Calculated properties

clean (100)-oriented TiN surface, reaction [C5H7O2]* + RuCpEt(CO)2 → [C5H7O2]Ru(C5H5)Et(CO)* + CO (RuCpEt(CO)2 = dicarbonyl(cyclopentadienyl)(ethyl)ruthenium) at a full inhibitor layer of acetylacetone (enol) (bound by Hacac → C5H7O2* + ½ H2; 3.4 per nm²), less one molecule per cell,, 1.78 nm² surface unit cell | optB88-vdW//r2SCAN+rVV10 (remark: not checked against measurements; from a constrained structure, not a true saddle; its electronic state is in doubt; other bonds change too) | activation energy E_a referenced to the adsorbed state 3.17 eV